Computed values

Compound	Case	Method	Remark	Change in the mean binding-energy difference O 1s less In 3d (relative to crystalline In2O3) [eV]	Change in the mean binding-energy difference O 1s less Ga 2p (relative to crystalline β-Ga2O3) [eV]	Change in the mean binding-energy difference O 1s less Zn 2p (relative to crystalline ZnO) [eV]
low-density non-crystalline InGaZnO4 (mass density 4.75 g/cm³)	pristine, quenched model 7	r2SCAN ΔSCF	such values missed their lab check; a learned potential made the glass	0.14	-0.24	-0.44